Relaxed structures from a DFT study of P on As's site at the Ga core of the 30° Shockley partial in GaAs (F-43m)

They can include metastable forms and reference structures, such as a clean host or a free molecule. Learned potentials proposed many of the starting structures, and made any amorphous part.

The defect in the perfect supercell (As287Ga288P, charge +2), relaxed in r2SCAN:
576
Lattice="20.8284 -19.6372 0 20.8284 19.6372 0 0 0 16.0337" pbc="T T T"
As 20.826 -17.183 -0.001
Ga 23.14 -16.366 0
As 16.199 -13.911 -0.001
As 23.142 -13.909 -0.001
Ga 18.512 -13.094 0
Ga 25.455 -13.093 0
As 11.571 -10.636 0
As 18.514 -10.637 -0.001
As 25.457 -10.636 -0.001
Ga 13.885 -9.82 0.001
Ga 20.827 -9.82 0
Ga 27.771 -9.819 0
As 13.885 -7.363 0
As 20.828 -7.363 0
As 27.772 -7.363 -0.001
Ga 9.256 -6.547 0.001
Ga 16.199 -6.547 0.001
Ga 23.142 -6.547 0.001
Ga 30.085 -6.545 -0.002
As 9.256 -4.09 0
As 16.2 -4.09 0
As 23.144 -4.09 0
Ga 4.625 -3.274 0.001
Ga 11.57 -3.274 0.001
Ga 18.514 -3.273 0.001
Ga 25.458 -3.274 0.001
As 4.626 -0.818 -0.001
As 11.57 -0.817 -0.001
As 18.514 -0.817 0
As 25.458 -0.818 0
As 39.338 -0.819 0
Ga 6.94 -0.001 0
Ga 13.884 0 0.001
Ga 20.828 -0.001 0.001
Ga 27.771 -0.002 0
As 6.942 2.456 -0.001
As 13.885 2.456 -0.001
As 20.828 2.456 0
As 27.772 2.455 -0.001
As 34.713 2.454 0
Ga 9.255 3.273 0
Ga 16.198 3.274 0.001
Ga 23.142 3.272 0.001
Ga 30.086 3.269 0.001
Ga 37.026 3.27 0
As 9.257 5.73 -0.001
As 16.199 5.731 -0.001
As 23.143 5.729 0
As 30.086 5.726 0
Ga 11.57 6.547 0
Ga 18.513 6.545 0
Ga 25.456 6.544 0.001
Ga 32.399 6.544 0.001
As 11.57 9.004 -0.001
As 18.513 9.002 -0.001
As 25.457 9.001 0
Ga 20.827 9.818 0.001
Ga 27.77 9.817 0.001
As 20.826 12.274 -0.001
As 27.77 12.274 0
Ga 16.195 13.092 0.002
Ga 23.14 13.09 0
As 23.139 15.547 -0.001
Ga 20.824 19.635 0
Ga 19.669 -16.366 2.005
As 19.671 -13.909 2.003
As 26.613 -13.909 2.003
Ga 15.042 -13.094 2.005
Ga 21.984 -13.093 2.004
As 15.043 -10.637 2.004
As 21.986 -10.636 2.003
As 28.928 -10.636 2.003
Ga 10.414 -9.82 2.005
Ga 17.356 -9.82 2.005
Ga 24.299 -9.819 2.004
As 10.414 -7.363 2.004
As 17.357 -7.363 2.004
As 24.301 -7.363 2.003
As 31.242 -7.362 2.003
Ga 12.727 -6.547 2.005
Ga 19.671 -6.546 2.005
Ga 26.615 -6.546 2.004
Ga 33.556 -6.545 2.003
As 5.783 -4.091 2.004
As 12.728 -4.09 2.004
As 19.672 -4.09 2.004
As 26.622 -4.09 2
As 33.555 -4.09 1.987
Ga 8.097 -3.274 2.005
Ga 15.042 -3.274 2.005
Ga 21.986 -3.274 2.005
Ga 28.94 -3.275 1.997
Ga 35.868 -3.277 2.005
As 1.154 -0.818 2.003
As 8.098 -0.817 2.004
As 15.042 -0.817 2.004
As 21.986 -0.817 2.004
As 28.93 -0.82 2.002
As 35.868 -0.819 2.002
Ga 3.468 -0.002 2.004
Ga 10.412 -0.001 2.005
Ga 17.356 0 2.005
Ga 24.3 -0.001 2.005
Ga 31.246 -0.013 1.999
Ga 38.18 -0.002 2.005
As 31.245 2.446 2.001
As 3.469 2.455 2.003
As 10.413 2.456 2.003
As 17.356 2.457 2.004
As 24.3 2.455 2.004
As 38.184 2.454 2.004
Ga 5.783 3.272 2.004
Ga 12.727 3.273 2.004
Ga 19.67 3.272 2.005
Ga 26.614 3.271 2.005
Ga 33.556 3.27 2.005
As 12.727 5.731 2.003
As 19.671 5.729 2.004
As 26.614 5.728 2.004
As 33.557 5.727 2.004
Ga 8.098 6.545 2.005
Ga 21.985 6.545 2.005
Ga 28.928 6.543 2.005
Ga 15.04 6.551 2.002
As 15.038 9.009 1.999
As 21.985 9.001 2.004
As 28.928 9 2.004
Ga 10.412 9.819 2.005
Ga 17.354 9.818 2.004
Ga 24.299 9.817 2.005
As 17.355 12.274 2.003
As 24.298 12.274 2.004
Ga 19.667 13.091 2.004
Ga 26.612 13.09 2.005
As 19.66 15.547 1.998
Ga 21.976 16.363 2.002
As 20.827 -17.182 4.008
Ga 23.141 -16.366 4.009
As 16.2 -13.909 4.008
As 23.142 -13.909 4.008
Ga 18.513 -13.093 4.009
Ga 25.455 -13.093 4.009
As 11.571 -10.637 4.008
As 18.514 -10.636 4.008
As 25.457 -10.636 4.008
Ga 13.885 -9.82 4.009
Ga 20.828 -9.819 4.009
Ga 27.77 -9.82 4.009
As 13.886 -7.363 4.008
As 20.829 -7.363 4.008
As 27.771 -7.363 4.008
Ga 9.255 -6.547 4.009
Ga 16.199 -6.547 4.009
Ga 23.143 -6.546 4.009
Ga 30.085 -6.547 4.008
As 9.255 -4.09 4.008
As 16.2 -4.09 4.008
As 23.147 -4.09 4.007
As 30.086 -4.091 4.007
As 37.025 -4.09 4.009
Ga 4.623 -3.275 4.008
Ga 11.569 -3.274 4.009
Ga 18.514 -3.273 4.009
Ga 25.462 -3.274 4.006
Ga 32.399 -3.275 4.001
As 4.626 -0.818 4.008
As 11.57 -0.817 4.008
As 18.514 -0.816 4.008
As 25.459 -0.818 4.007
As 32.401 -0.819 4.007
As 39.34 -0.818 4.007
Ga 6.94 -0.001 4.009
Ga 13.884 0 4.009
Ga 20.828 -0.001 4.009
Ga 27.773 -0.003 4.008
Ga 34.714 -0.002 4.008
As 6.941 2.455 4.008
As 13.885 2.457 4.008
As 20.828 2.456 4.008
As 27.773 2.454 4.008
As 34.714 2.455 4.008
Ga 9.255 3.272 4.009
Ga 16.198 3.275 4.008
Ga 23.142 3.272 4.009
Ga 30.087 3.266 4.006
Ga 37.027 3.271 4.009
As 9.256 5.729 4.008
As 16.198 5.732 4.006
As 23.143 5.729 4.008
As 30.087 5.724 4.007
Ga 11.57 6.546 4.009
Ga 18.512 6.545 4.009
Ga 25.456 6.544 4.009
Ga 32.399 6.543 4.009
As 11.57 9.002 4.008
As 18.512 9.002 4.008
As 25.457 9.001 4.008
Ga 13.883 9.82 4.008
Ga 20.826 9.818 4.008
Ga 27.77 9.816 4.01
As 13.884 12.276 4.007
As 20.826 12.275 4.007
As 27.77 12.273 4.008
Ga 16.198 13.091 4.009
Ga 23.139 13.09 4.009
As 23.137 15.547 4.006
Ga 18.509 16.363 4.008
Ga 20.825 19.636 4.009
Ga 19.669 -16.366 6.013
As 19.671 -13.909 6.012
As 26.613 -13.909 6.012
Ga 15.042 -13.093 6.013
Ga 21.984 -13.093 6.013
As 15.043 -10.636 6.012
As 21.985 -10.636 6.012
As 28.928 -10.636 6.012
Ga 10.414 -9.82 6.013
Ga 17.357 -9.82 6.013
Ga 24.299 -9.82 6.013
As 10.414 -7.364 6.012
As 17.358 -7.363 6.012
As 24.3 -7.363 6.012
As 31.242 -7.363 6.012
Ga 12.727 -6.547 6.013
Ga 19.671 -6.546 6.013
Ga 26.614 -6.547 6.013
Ga 33.555 -6.546 6.013
As 5.781 -4.09 6.012
As 12.728 -4.09 6.012
As 19.674 -4.09 6.012
As 26.616 -4.091 6.012
As 33.554 -4.089 6.013
Ga 8.096 -3.274 6.013
Ga 15.042 -3.273 6.013
Ga 21.988 -3.274 6.013
Ga 28.93 -3.274 6.013
Ga 35.867 -3.274 6.013
As 1.154 -0.818 6.012
As 8.098 -0.817 6.012
As 15.042 -0.816 6.012
As 21.987 -0.817 6.012
As 28.929 -0.818 6.012
As 35.87 -0.818 6.012
Ga 3.468 -0.001 6.013
Ga 10.412 -0.001 6.013
Ga 17.355 0.001 6.013
Ga 24.301 -0.002 6.013
Ga 31.243 -0.004 6.013
Ga 38.183 -0.001 6.013
As 3.47 2.455 6.012
As 10.413 2.456 6.012
As 17.356 2.458 6.012
As 24.301 2.455 6.012
As 31.244 2.453 6.012
As 38.184 2.455 6.012
Ga 5.784 3.272 6.013
Ga 12.726 3.273 6.013
Ga 19.67 3.272 6.013
Ga 26.615 3.27 6.013
Ga 33.557 3.271 6.013
As 12.727 5.729 6.012
As 19.67 5.729 6.012
As 26.615 5.727 6.012
As 33.557 5.728 6.012
Ga 8.098 6.545 6.013
Ga 15.041 6.546 6.013
Ga 21.984 6.545 6.013
Ga 28.929 6.54 6.013
As 15.041 9.003 6.012
As 21.984 9.002 6.012
As 28.929 8.998 6.012
Ga 10.413 9.818 6.013
Ga 17.355 9.818 6.013
Ga 24.298 9.818 6.013
As 17.355 12.274 6.012
As 24.298 12.274 6.012
Ga 19.668 13.091 6.013
Ga 26.611 13.09 6.013
As 19.668 15.547 6.012
Ga 21.981 16.363 6.013
As 20.827 -17.182 8.016
Ga 23.141 -16.366 8.017
As 16.2 -13.909 8.017
As 23.142 -13.909 8.016
Ga 18.513 -13.093 8.018
Ga 25.455 -13.093 8.017
As 11.571 -10.637 8.017
As 18.514 -10.636 8.017
As 25.457 -10.636 8.016
Ga 13.885 -9.82 8.018
Ga 20.828 -9.82 8.017
Ga 27.77 -9.82 8.017
As 13.886 -7.363 8.016
As 20.829 -7.363 8.017
As 27.771 -7.363 8.017
Ga 9.255 -6.547 8.017
Ga 16.199 -6.547 8.017
Ga 23.143 -6.546 8.018
Ga 30.085 -6.547 8.018
As 9.255 -4.09 8.016
As 16.2 -4.09 8.016
As 23.147 -4.09 8.018
As 30.087 -4.091 8.018
As 37.025 -4.09 8.016
Ga 4.623 -3.275 8.018
Ga 11.569 -3.274 8.017
Ga 18.514 -3.273 8.017
Ga 25.462 -3.274 8.02
Ga 32.399 -3.275 8.026
As 4.626 -0.818 8.017
As 11.57 -0.817 8.016
As 18.514 -0.816 8.016
As 25.459 -0.818 8.017
As 32.401 -0.819 8.018
As 39.34 -0.818 8.017
Ga 6.94 -0.001 8.017
Ga 13.884 0 8.018
Ga 20.828 -0.001 8.017
Ga 27.773 -0.003 8.018
Ga 34.714 -0.002 8.018
As 6.941 2.455 8.016
As 13.885 2.457 8.017
As 20.828 2.456 8.016
As 27.773 2.454 8.017
As 34.714 2.455 8.017
Ga 9.255 3.272 8.017
Ga 16.198 3.275 8.018
Ga 23.142 3.272 8.017
Ga 30.088 3.266 8.02
Ga 37.027 3.271 8.018
As 9.256 5.729 8.016
As 16.198 5.732 8.018
As 23.143 5.729 8.016
As 30.087 5.724 8.018
Ga 11.57 6.546 8.017
Ga 18.512 6.545 8.018
Ga 25.456 6.544 8.017
Ga 32.399 6.543 8.018
As 11.57 9.002 8.016
As 18.512 9.002 8.017
As 25.456 9.001 8.016
Ga 13.883 9.82 8.018
Ga 20.826 9.818 8.018
Ga 27.77 9.816 8.017
As 13.884 12.276 8.017
As 20.826 12.275 8.017
As 27.77 12.273 8.016
Ga 16.198 13.091 8.018
Ga 23.139 13.09 8.018
As 23.137 15.547 8.018
Ga 18.509 16.363 8.018
Ga 20.825 19.636 8.017
Ga 19.669 -16.366 10.021
As 19.671 -13.909 10.021
As 26.613 -13.909 10.021
Ga 15.042 -13.094 10.022
Ga 21.984 -13.093 10.021
As 15.043 -10.637 10.021
As 21.986 -10.636 10.021
As 28.928 -10.636 10.021
Ga 10.414 -9.82 10.021
Ga 17.356 -9.82 10.022
Ga 24.299 -9.819 10.022
As 10.414 -7.363 10.021
As 17.357 -7.363 10.021
As 24.301 -7.363 10.021
As 31.242 -7.362 10.021
Ga 12.727 -6.547 10.021
Ga 19.671 -6.547 10.022
Ga 26.615 -6.546 10.022
Ga 33.556 -6.545 10.023
As 5.783 -4.091 10.021
As 12.728 -4.09 10.02
As 19.672 -4.09 10.021
As 26.622 -4.09 10.024
As 33.555 -4.09 10.038
Ga 8.097 -3.274 10.022
Ga 15.042 -3.274 10.021
Ga 21.986 -3.274 10.021
Ga 28.94 -3.275 10.029
Ga 35.868 -3.277 10.022
As 1.153 -0.818 10.021
As 8.098 -0.817 10.021
As 15.042 -0.817 10.021
As 21.986 -0.817 10.021
As 28.93 -0.82 10.023
As 35.868 -0.82 10.022
Ga 3.468 -0.002 10.022
Ga 10.412 -0.001 10.022
Ga 17.356 0 10.022
Ga 24.3 -0.001 10.022
Ga 31.246 -0.014 10.028
Ga 38.18 -0.002 10.021
As 31.245 2.446 10.024
As 3.469 2.455 10.021
As 10.413 2.456 10.021
As 17.356 2.457 10.021
As 24.3 2.455 10.021
As 38.184 2.454 10.021
Ga 5.783 3.271 10.022
Ga 12.727 3.273 10.022
Ga 19.67 3.272 10.022
Ga 26.614 3.271 10.022
Ga 33.556 3.27 10.022
As 12.727 5.73 10.021
As 19.671 5.729 10.021
As 26.614 5.728 10.021
As 33.557 5.727 10.021
Ga 8.098 6.545 10.021
Ga 21.985 6.545 10.021
Ga 28.928 6.543 10.021
Ga 15.04 6.551 10.024
As 15.038 9.009 10.025
As 21.985 9.001 10.021
As 28.928 9 10.021
Ga 10.412 9.819 10.021
Ga 17.354 9.818 10.022
Ga 24.299 9.817 10.021
As 17.354 12.274 10.021
As 24.298 12.274 10.021
Ga 19.667 13.091 10.022
Ga 26.612 13.09 10.022
As 19.66 15.547 10.026
Ga 21.976 16.362 10.024
As 20.826 -17.183 12.025
Ga 23.14 -16.366 12.026
As 16.199 -13.911 12.025
As 23.142 -13.909 12.025
Ga 18.512 -13.094 12.026
Ga 25.455 -13.092 12.026
As 11.571 -10.636 12.025
As 18.514 -10.637 12.025
As 25.457 -10.636 12.025
Ga 13.885 -9.82 12.026
Ga 20.827 -9.82 12.026
Ga 27.771 -9.819 12.026
As 13.885 -7.363 12.025
As 20.828 -7.363 12.025
As 27.772 -7.362 12.025
Ga 9.256 -6.547 12.026
Ga 16.199 -6.547 12.026
Ga 23.142 -6.547 12.026
Ga 30.085 -6.545 12.028
As 9.256 -4.09 12.025
As 16.2 -4.09 12.025
As 23.144 -4.09 12.025
As 30.102 -4.09 12.034
As 37.008 -4.09 12.035
Ga 4.625 -3.274 12.026
Ga 11.57 -3.274 12.026
Ga 18.514 -3.273 12.026
Ga 25.458 -3.274 12.026
As 4.626 -0.818 12.025
As 11.57 -0.817 12.025
As 18.514 -0.817 12.025
As 25.457 -0.818 12.025
As 32.404 -0.835 12.034
As 39.338 -0.819 12.024
Ga 6.94 -0.001 12.026
Ga 13.884 0 12.026
Ga 20.828 -0.001 12.026
Ga 27.771 -0.002 12.027
Ga 34.711 -0.002 12.028
As 6.942 2.456 12.025
As 13.885 2.456 12.025
As 20.828 2.456 12.025
As 27.772 2.455 12.025
As 34.713 2.454 12.025
Ga 9.255 3.273 12.026
Ga 16.198 3.274 12.026
Ga 23.142 3.272 12.026
Ga 30.086 3.269 12.026
Ga 37.026 3.269 12.026
As 9.257 5.73 12.025
As 16.199 5.731 12.025
As 23.143 5.729 12.025
As 30.086 5.726 12.025
Ga 11.57 6.547 12.026
Ga 18.513 6.545 12.026
Ga 25.456 6.544 12.026
Ga 32.399 6.544 12.026
As 11.57 9.004 12.025
As 18.513 9.002 12.025
As 25.457 9.001 12.025
Ga 13.88 9.83 12.032
Ga 20.827 9.818 12.026
Ga 27.77 9.817 12.026
As 13.878 12.29 12.035
As 20.826 12.274 12.025
As 27.77 12.274 12.025
Ga 16.195 13.092 12.024
Ga 23.14 13.09 12.026
As 23.139 15.547 12.025
Ga 18.499 16.363 12.034
Ga 20.824 19.635 12.026
Ga 32.43 -3.297 12.08
Ga 19.665 -16.371 14.03
As 19.668 -13.913 14.029
As 26.615 -13.906 14.029
Ga 15.042 -13.093 14.03
Ga 21.982 -13.095 14.03
As 15.043 -10.636 14.029
As 21.984 -10.638 14.029
As 28.933 -10.629 14.029
Ga 10.414 -9.82 14.03
Ga 17.356 -9.82 14.03
Ga 24.298 -9.821 14.03
Ga 31.248 -9.807 14.03
As 10.414 -7.363 14.029
As 17.357 -7.363 14.029
As 24.299 -7.364 14.029
As 31.253 -7.347 14.029
Ga 12.727 -6.547 14.03
Ga 19.671 -6.547 14.03
Ga 26.613 -6.547 14.03
Ga 33.555 -6.479 14.03
As 5.783 -4.09 14.029
As 12.728 -4.09 14.029
As 19.672 -4.09 14.029
As 26.615 -4.091 14.029
P 33.554 -4.091 14.03
Ga 8.097 -3.274 14.03
Ga 15.042 -3.274 14.03
Ga 21.986 -3.274 14.03
Ga 28.93 -3.276 14.03
Ga 35.804 -3.297 14.031
As 1.154 -0.818 14.029
As 8.098 -0.817 14.029
As 15.042 -0.817 14.029
As 21.986 -0.817 14.029
As 28.929 -0.819 14.029
As 35.858 -0.835 14.029
Ga 3.468 -0.001 14.03
Ga 10.412 -0.001 14.03
Ga 17.356 0 14.03
Ga 24.299 -0.001 14.03
Ga 31.244 -0.003 14.03
Ga 38.175 -0.014 14.03
As 38.179 2.445 14.029
As 3.47 2.456 14.029
As 10.413 2.456 14.029
As 17.356 2.457 14.029
As 24.3 2.456 14.029
As 31.243 2.453 14.029
Ga 5.784 3.273 14.03
Ga 12.727 3.273 14.03
Ga 19.67 3.272 14.03
Ga 26.614 3.271 14.03
Ga 33.556 3.271 14.03
As 12.727 5.73 14.029
As 19.671 5.729 14.029
As 26.614 5.728 14.029
As 33.557 5.728 14.029
Ga 8.101 6.55 14.03
Ga 15.04 6.548 14.03
Ga 21.985 6.545 14.03
Ga 28.928 6.543 14.03
As 15.042 9.005 14.029
As 21.985 9.001 14.029
As 28.928 9 14.029
Ga 17.356 9.819 14.03
Ga 24.299 9.817 14.03
As 17.352 12.275 14.029
As 24.299 12.274 14.029
Ga 19.666 13.089 14.03
Ga 26.612 13.09 14.03
As 19.666 15.546 14.029
Ga 21.981 16.363 14.03
As 30.102 -4.091 16.024
As 37.009 -4.091 16.024
Ga 32.429 -3.296 15.981
As 32.404 -0.834 16.024
Ga 34.711 -0.002 16.032
Ga 13.88 9.83 16.027
As 13.878 12.29 16.024
Ga 18.499 16.363 16.026
